{"compound": "isolated Co atom adsorbed on Ru(0001) covered by two pseudomorphic Al overlayers", "method": "r²SCAN+rVV10", "remark": "the adatom is metastable, as it's lower once it enters or rearranges the surface; probably depends on the cell's size; the added element's arrangement is assumed", "energy change on exchange with a surface atom [eV]": -3.973}
{"compound": "a single Ag adatom on Al(100)", "method": "r²SCAN+rVV10", "energy change on exchange with a surface atom [eV]": 0.338}
{"compound": "individual Ni atom on the (100) surface of Ir", "method": "r²SCAN+rVV10", "remark": "functionals disagree on its spin", "energy change on exchange with a surface atom [eV]": 0.782}
{"compound": "a single Co adatom on Cu(100) with Ag in a quarter of its top layer", "method": "r²SCAN+rVV10", "remark": "the added element's arrangement is assumed", "energy change on exchange with a surface atom [eV]": -0.161}
{"compound": "individual Y atom on the (111) surface of Au", "method": "r²SCAN+rVV10", "energy change on exchange with a surface atom [eV]": -1.554}
{"compound": "a single W adatom on Rh(110)", "method": "DFT (PBEsol)", "remark": "the adatom is metastable, as it's lower once it enters or rearranges the surface", "energy change on exchange with a surface atom [eV]": -0.940}
{"compound": "individual In atom on the (211) surface of Mo", "method": "r²SCAN+rVV10", "remark": "the program warned about an electronic state; the slab's magnetism may be an artefact", "energy change on exchange with a surface atom [eV]": 1.094}